* amorphous (Ga₂O₃)₀.₄₀₉(In₂O₃)₀.₄₀₉(ZnO)₀.₁₈₂: r2SCAN+rVV10 (remark: a learned potential made the glass) harmonic lattice specific heat C_V at 500 K 0.488 J g⁻¹ K⁻¹, harmonic lattice specific heat C_V at 600 K 0.503 J g⁻¹ K⁻¹
* amorphous Ge35Te35Se30: r2SCAN+rVV10 (remark: a learned potential made the glass) harmonic lattice specific heat C_V at 100 K 0.196 J g⁻¹ K⁻¹, harmonic lattice specific heat C_V at 150 K 0.228 J g⁻¹ K⁻¹, harmonic lattice specific heat C_V at 200 K 0.243 J g⁻¹ K⁻¹, harmonic lattice specific heat C_V at 250 K 0.250 J g⁻¹ K⁻¹, harmonic lattice specific heat C_V at 300 K 0.255 J g⁻¹ K⁻¹, harmonic lattice specific heat C_V at 400 K 0.260 J g⁻¹ K⁻¹
* amorphous As₅Te₃₂Se₆₃: r2SCAN+rVV10 (remark: a learned potential made the glass) harmonic lattice specific heat C_V at 100 K 0.205 J g⁻¹ K⁻¹, harmonic lattice specific heat C_V at 150 K 0.233 J g⁻¹ K⁻¹, harmonic lattice specific heat C_V at 200 K 0.245 J g⁻¹ K⁻¹, harmonic lattice specific heat C_V at 250 K 0.252 J g⁻¹ K⁻¹, harmonic lattice specific heat C_V at 300 K 0.255 J g⁻¹ K⁻¹, harmonic lattice specific heat C_V at 400 K 0.259 J g⁻¹ K⁻¹
* amorphous Zr75Ba25 oxide: r2SCAN+rVV10 (remark: a learned potential made the glass) harmonic lattice specific heat C_V at 500 K 0.476 J g⁻¹ K⁻¹, harmonic lattice specific heat C_V at 600 K 0.490 J g⁻¹ K⁻¹
* amorphous Zr₇₆Cu₂₄: r2SCAN meta-GGA (remark: a learned potential made the glass) harmonic lattice specific heat C_V at 500 K 0.291 J g⁻¹ K⁻¹, harmonic lattice specific heat C_V at 600 K 0.292 J g⁻¹ K⁻¹
* amorphous Ge₁₈Te₆₆Se₁₆: r2SCAN+rVV10 (remark: a learned potential made the glass) harmonic lattice specific heat C_V at 100 K 0.179 J g⁻¹ K⁻¹, harmonic lattice specific heat C_V at 150 K 0.202 J g⁻¹ K⁻¹, harmonic lattice specific heat C_V at 200 K 0.212 J g⁻¹ K⁻¹, harmonic lattice specific heat C_V at 250 K 0.217 J g⁻¹ K⁻¹, harmonic lattice specific heat C_V at 300 K 0.220 J g⁻¹ K⁻¹, harmonic lattice specific heat C_V at 400 K 0.223 J g⁻¹ K⁻¹
* amorphous (Al₂O₃)₀.₆₁₃(HfO₂)₀.₂₄₂(SiO₂)₀.₁₄₅: r2SCAN+rVV10 (remark: a learned potential made the glass) harmonic lattice specific heat C_V at 100 K 0.175 J g⁻¹ K⁻¹, harmonic lattice specific heat C_V at 150 K 0.298 J g⁻¹ K⁻¹, harmonic lattice specific heat C_V at 200 K 0.407 J g⁻¹ K⁻¹, harmonic lattice specific heat C_V at 250 K 0.496 J g⁻¹ K⁻¹, harmonic lattice specific heat C_V at 300 K 0.566 J g⁻¹ K⁻¹, harmonic lattice specific heat C_V at 400 K 0.662 J g⁻¹ K⁻¹
* amorphous W54Ta38Ir8: r2SCAN meta-GGA (remark: a learned potential made the glass; some cells are partly ordered) harmonic lattice specific heat C_V at 100 K 0.100 J g⁻¹ K⁻¹, harmonic lattice specific heat C_V at 150 K 0.118 J g⁻¹ K⁻¹, harmonic lattice specific heat C_V at 200 K 0.125 J g⁻¹ K⁻¹, harmonic lattice specific heat C_V at 250 K 0.129 J g⁻¹ K⁻¹, harmonic lattice specific heat C_V at 300 K 0.131 J g⁻¹ K⁻¹, harmonic lattice specific heat C_V at 400 K 0.133 J g⁻¹ K⁻¹